Simulation summary

With harmonic transition-state theory on RPBE//rev-vdW-DF2, we obtain for N₂H₄* dissociation into NH₂NH* + H* on the Mo(321) surface at an acac coverage of 1.8 nm⁻² (1.67 nm² cell, acac: acetylacetonate) (remark: the layer has a lower arrangement that the search missed; any barrier to entering the layer is left out) a log10 of the reactive uptake coefficient at 300 °C, excluding site blocking by the layer of -1.5.

With harmonic transition-state theory on optB88-vdW//rev-vdW-DF2, we obtain for the surface reaction RhF₆_ads → RhF₅_ads + F_ads on Rh(111) with 6.0 × 10¹⁴ cm⁻² of preadsorbed NH (A = 1.01 nm²) (remark: the same calculation in rev-vdW-DF2 missed its lab check on clean surfaces' barriers; the layer rearranges into a higher form than its reference, and a lower one may exist; any barrier to entering the layer is left out; may be too fast, as any rise to the separated fragments isn't counted) a log10 of the reactive uptake coefficient at 300 °C, excluding site blocking by the layer of 0.0.